amorphous SiO2 with 4.1 OH per nm², reaction O-H* + MoO2Cl2 → O-MoO2Cl* + HCl at a full inhibitor layer of ethanol (bound by EtOH + OH* → C2H5O* + H2O; 3.4 per nm²), less one molecule per cell,, 1.45 nm² cell by rev-vdW-DF2//r2SCAN+rVV10 (remark: not checked against measurements; one patch of a glass that a learned potential made; the slab has a lower form) => transition-state energy relative to the separated reactants 0.12 eV, ΔE‡ (from the adsorbed state) 0.67 eV, reaction energy from the separated reactants to the adsorbed products -0.39 eV, ΔE$_r$ for non-interacting reactants going to non-interacting products 0.00 eV